{"formula": "Y3AsS2", "sg": "P-3m1", "case": "(10-10) surface, 6.8 Å film", "xc": "PET-OMAD-S (machine-learned potential)", "surface energy γ [J/m^2]": 1.28}
{"formula": "AsNaSr", "sg": "F-43m", "case": "(110) surface, 15.1 Å film", "xc": "optB88-vdW", "remark": "doubtful: it includes the strain energy of another functional's geometry", "surface energy γ [J/m^2]": 0.63}
{"formula": "cubic BaF2", "sg": "Fm-3m", "case": "(110) surface, 6.5 Å film", "xc": "LDA (VWN)", "remark": "doubtful: it includes the strain energy of another functional's geometry", "surface energy γ [J/m^2]": 0.56, "experiment": "BaF2 (Fm-3m): surface energy = 0.28 J/m² (experimental)"}
{"formula": "GdBiO4", "sg": "P21/c", "case": "(001) surface, 11.6 Å film", "xc": "SevenNet-l3i5 (machine-learned potential)", "surface energy γ [J/m^2]": 0.97}
{"formula": "Al4Cu2Ir2Ru", "sg": "I-4m2", "case": "(100) surface, 4.0 Å film", "xc": "GGA-PBEsol", "surface energy γ [J/m^2]": 1.17}
{"formula": "Cl2IK3", "sg": "P-3m1", "case": "(11-20) surface, 6.9 Å film", "xc": "DFT-LDA", "remark": "doubtful: it includes the strain energy of another functional's geometry", "surface energy γ [J/m^2]": 0.30}
{"formula": "BaCuIr", "sg": "C2/m", "case": "(100) surface, 10.6 Å film", "xc": "HSE", "remark": "doubtful: it includes the strain energy of another functional's geometry", "surface energy γ [J/m^2]": 0.52}
{"formula": "IrK2O4", "sg": "C2/m", "case": "(001) surface, 11.6 Å film", "xc": "DFT-LDA", "remark": "doubtful: it includes the strain energy of another functional's geometry", "surface energy γ [J/m^2]": 0.52}
{"formula": "BaMgO2", "sg": "P4/nmm", "case": "(100) surface, 5.9 Å film", "xc": "GGA-PBEsol", "surface energy γ [J/m^2]": 0.99}
{"formula": "HfO8TiZr2", "sg": "Imm2", "case": "(010) surface, 10.1 Å film", "xc": "GGA-PBEsol", "remark": "doubtful: a label or description may not fit the structure that was computed", "surface energy γ [J/m^2]": 1.07}
{"formula": "BaGaIrO6", "sg": "P312", "case": "(11-20) surface, 10.4 Å film", "xc": "r²SCAN", "surface energy γ [J/m^2]": 0.61}
{"formula": "N3TaZr", "sg": "Pnma", "case": "(100) surface, 11.4 Å film", "xc": "HSE", "surface energy γ [J/m^2]": 1.15}
{"formula": "Sr2Ag2In", "sg": "C2/c", "case": "(100) surface, 10.2 Å film", "xc": "r2SCAN+D4", "remark": "doubtful: it includes the strain energy of another functional's geometry", "surface energy γ [J/m^2]": 0.65}
{"formula": "Ag4Ba3La", "sg": "P4/mmm", "case": "(110) surface, 8.3 Å film", "xc": "r²SCAN", "surface energy γ [J/m^2]": 0.54}
{"formula": "TaNb2Al9", "sg": "C2/m", "case": "(110) surface, 10.5 Å film", "xc": "optB88-vdW", "remark": "doubtful: it includes the strain energy of another functional's geometry", "surface energy γ [J/m^2]": 2.16}
{"formula": "Ni7Al", "sg": "I4/mmm", "case": "(100) surface, 8.7 Å film", "xc": "GAM", "remark": "doubtful: it includes the strain energy of another functional's geometry", "surface energy γ [J/m^2]": 2.34}
{"formula": "La2O5Te2Zr2", "sg": "I4/mmm", "case": "(101) surface, 12.2 Å film", "xc": "HISS", "remark": "doubtful: it includes the strain energy of another functional's geometry", "surface energy γ [J/m^2]": 0.79}
{"formula": "RbICl", "sg": "P-1", "case": "(100) surface, 13.7 Å film", "xc": "GGA-PBEsol", "surface energy γ [J/m^2]": 0.16}
{"formula": "FeNb2Pd", "sg": "P4/mmm", "case": "(110) surface, 6.0 Å film", "xc": "r²SCAN", "surface energy γ [J/m^2]": 2.19}
{"formula": "CN3Ta2V2", "sg": "P3m1", "case": "(11-20) surface, 7.8 Å film", "xc": "HSE12", "remark": "doubtful: it includes the strain energy of another functional's geometry", "surface energy γ [J/m^2]": 1.30}
{"formula": "Cu2PdY3", "sg": "P4/mmm", "case": "(110) surface, 7.3 Å film", "xc": "r2SCAN+rVV10", "surface energy γ [J/m^2]": 1.34}
{"formula": "SnGe4S2Se3", "sg": "R3m", "case": "(11-20) surface, 5.9 Å film", "xc": "GGA-PBEsol", "surface energy γ [J/m^2]": 0.42}
{"formula": "AlCuSSe", "sg": "Cc", "case": "(010) surface, 7.6 Å film", "xc": "HSE", "surface energy γ [J/m^2]": 0.50}
{"formula": "AgHfZn", "sg": "P-62m", "case": "(10-10) surface, 6.7 Å film", "xc": "HSE", "remark": "doubtful: it includes the strain energy of another functional's geometry", "surface energy γ [J/m^2]": 1.62}